C8H4N2 [P21/c], at 1.5 GPa
functional: HSE06+D3
theoretical E<sub>gap</sub>: 4.06 eV

Ca<sub>2</sub>SrBaAs<sub>2</sub>O [I4mm, tetragonal]
functional: hybrid DFT (HSE06)
electron effective mass m*: 0.26 m_e

Sn7S6Se [R-3]
functional: hybrid DFT (HSE06)
theoretical E<sub>gap</sub>: 0.00 eV

Ni<sub>3</sub>PtFe<sub>2</sub>Mn<sub>2</sub> [I4mm, tetragonal]
functional: DFT (r2SCAN)
remark: doubtful: it relaxed to a cell whose proportions differ from the given one's by over 8%
volume: 12.5 Å³ per atom